Simulation summary

PET-OMat-S (machine-learned potential) gives tetragonal Ca₂Na₂AsSb [P4mm, no. 99] a formation energy of -0.71 eV atom⁻¹. LDA predicts that rhombohedral Al₂In₅P₂As₅ [R3m, no. 160] has a formation energy of -0.28 eV atom⁻¹. PBEsol predicts that a freestanding sheet of SnZrS₄ has a formation energy of -0.95 eV atom⁻¹. In experiments on GeO2 (P3121), the formation enthalpy is -537.6 kJ/mol (hexagonal). LDA predicts that hexagonal GeO₂ (remark: doubtful: it includes the strain energy of another functional's geometry) has a formation energy of -1.90 eV atom⁻¹.